Calculated properties

Calculations on Hg₂CdZnS₄ (I-42m) with r²SCAN+rVV10 yield a maximum M_2 (longitudinal acoustic mode) of 29.90 10⁻¹⁵ s³/kg, a max. Brillouin FOM (n⁷p²/ρv) of 175.8 10⁻⁹ m² s/kg, a dn_avg/dP of -9.27 10⁻³ per GPa and a stress-optical constant C_max of 44.41 per TPa. Calculations on MgBe₂Te₃ (Cc) with r²SCAN+rVV10 yield a maximum M_2 (longitudinal acoustic mode) of 5.25 10⁻¹⁵ s³/kg, a max. Brillouin FOM (n⁷p²/ρv) of 216.4 10⁻⁹ m² s/kg, a dn_avg/dP of 6.03 10⁻³ per GPa and a stress-optical constant C_max of 21 per TPa. Calculations on Cu₂MgSiTe₃S (Cm) with r²SCAN+rVV10 yield a maximum M_2 (longitudinal acoustic mode) of 17.81 10⁻¹⁵ s³/kg, a max. Brillouin FOM (n⁷p²/ρv) of 203.7 10⁻⁹ m² s/kg, a dn_avg/dP of -1.94 10⁻³ per GPa and a stress-optical constant C_max of 48.2 per TPa. With r²SCAN+rVV10, we obtain for InGeSe₃ (P-31m) a maximum M_2 (longitudinal acoustic mode) of 1277.4 10⁻¹⁵ s³/kg, a max. Brillouin FOM (n⁷p²/ρv) of 3734 10⁻⁹ m² s/kg, a dn_avg/dP of 74.56 10⁻³ per GPa and a stress-optical constant C_max of 107.52 per TPa. Calculations on spinel CuIn₅S₈ with r²SCAN+rVV10 yield a maximum M_2 (longitudinal acoustic mode) of 11.00 10⁻¹⁵ s³/kg, a max. Brillouin FOM (n⁷p²/ρv) of 225.4 10⁻⁹ m² s/kg, a dn_avg/dP of -10.24 10⁻³ per GPa and a stress-optical constant C_max of 13.68 per TPa. Calculations on CdGa4Sb4S (R3m) with r²SCAN+rVV10 yield a maximum M_2 (longitudinal acoustic mode) of 136.32 10⁻¹⁵ s³/kg, a max. Brillouin FOM (n⁷p²/ρv) of 6676.4 10⁻⁹ m² s/kg, a dn_avg/dP of -45.90 10⁻³ per GPa and a stress-optical constant C_max of 28 per TPa. With r²SCAN+rVV10, we obtain for scheelite-type calcium tungstate a maximum M_2 (longitudinal acoustic mode) of 5.08 10⁻¹⁵ s³/kg, a max. Brillouin FOM (n⁷p²/ρv) of 170 10⁻⁹ m² s/kg, a dn_avg/dP of 7.92 10⁻³ per GPa and a stress-optical constant C_max of 13.97 per TPa. Calculations on t-hafnium oxide with r²SCAN+rVV10 yield a maximum M_2 (longitudinal acoustic mode) of 1.20 10⁻¹⁵ s³/kg, a max. Brillouin FOM (n⁷p²/ρv) of 69.0 10⁻⁹ m² s/kg, a dn_avg/dP of 1.14 10⁻³ per GPa and a stress-optical constant C_max of 3.89 per TPa.